crystal	space group	case	functional	remark	workfunction [eV]
Y2ZnAl	Fm-3m	(110) surface, 10.0 Å film	hybrid DFT (HSE06)	-	3.64
Ti2Ni	Cmcm	(010) surface, 8.6 Å film	hybrid DFT (HSE06)	-	3.62
Pb2AlZr5	I4/mcm, no. 140	(101) slab, slab thickness = 9.9 Å	DFT (r2SCAN)	-	3.60
In2Te	Cmcm, no. 63	(100) slab, slab thickness = 6.5 Å	DFT (PBEsol)	-	4.11
Ba3Pd3Cu	-	(001) film, about 15 Å thick (on the ordered crystal's own axes), with Au for the outermost Pd	vdW-DF-cx	-	1.49
TaNiP	Pnma	(100) surface, 12.1 Å film	hybrid DFT (HSE06)	-	5.04
MoTa4	-	(001) film, film thickness ~8 Å, {100}-oriented with respect to the parent cubic axes, Nb in place of the outermost Ta	hybrid DFT (HSE06)	-	3.86
Ni6Sc2Si	-	(0001) film, approximately 11 Å thick, indexed in the ordered unit cell, with Fe on the outermost Ni sites	HISS	doubtful	4.58
Mo3W2	-	(110) film, thickness ≈ 9 Å	DFT (r2SCAN)	-	4.78
AlAu	P4/nmm, no. 129	(001) slab, slab thickness = 5.3 Å	hybrid DFT (HSE06)	doubtful	4.43
CuNi2Mo	P4/mmm, no. 123	(110) slab, slab thickness = 7.3 Å	DFT (PBEsol)	-	4.66
Al2Cu2Pt	P3m1, no. 156	(11-20) slab, slab thickness = 6.1 Å	DFT (PBEsol)	-	4.69
Ti4SiC2Sb	P-6m2, no. 187	(11-20) slab, slab thickness = 4.7 Å	r2SCAN+SOC	-	3.73
Mn6V5Ge	Cmmm, no. 65	(010) slab, slab thickness = 12.0 Å	r2SCAN+rVV10	doubtful	4.74
CoNi4	I4/m	(001) surface, 6.9 Å film	DFT (PBEsol)	-	4.97
CuPt5	P4/mmm, no. 123	(110) slab, slab thickness = 3.9 Å	DFT (PBEsol)	-	5.73
barium	-	(0001) film, ~14 Å thick, outermost Ba replaced by Eu	HSE12	doubtful: this k-mesh is coarse for a metal	2.59
RhLaBa2	P4/nmm, no. 129	(100) slab, slab thickness = 12.3 Å	DFT (r2SCAN)	-	2.34
Al4Co5Ta	P4/mmm, no. 123	(110) slab, slab thickness = 7.9 Å	BLYP	-	3.98
HfV2B6	P6/mmm	(10-10) surface, 4.6 Å film	mBEEF	-	5.50
RhIr2	P-3m1, no. 164	(10-11) slab, slab thickness = 11.0 Å	optB88-vdW	-	5.56
Ta2Nb5	I4/mmm	(110) surface, 11.6 Å film	DFT (PBEsol)	-	4.69
TaRh	Pmma	(001) surface, 4.8 Å film	DFT (PBEsol)	-	4.88
MnMoTa2	P4/mmm, no. 123	(110) slab, slab thickness = 11.0 Å	DFT (r2SCAN)	-	4.63
Sc2PtPdGa4	-	(010) film, about 8 Å thick (on the ordered crystal's own axes), with Sn for the outermost Ga	vdW-DF-C09	-	3.94
ZrAgAl	P63/mmc	(11-20) surface, 4.5 Å film	MS0	-	4.25
AuPtCa2	P2_1/m, no. 11	(010) slab, slab thickness = 8.8 Å	DFT (r2SCAN)	-	2.99
CuY6Se3S2	C2/m, no. 12	(010) slab, slab thickness = 17.8 Å	DFT (PBEsol)	-	2.82
CuPt2	Cmcm, no. 63	(001) slab, slab thickness = 9.7 Å	DFT (PBEsol)	-	5.50
Sc2KRbAs2O	I4mm, no. 107	(100) slab, slab thickness = 10.8 Å	DFT (PBEsol)	-	2.80
WRu3	I4/mmm	(100) surface, 9.5 Å film	DFT (r2SCAN)	-	4.65
CuAu3Mg4	R-3m, no. 166	(11-20) slab, slab thickness = 11.4 Å	BEEF-vdW	-	4.18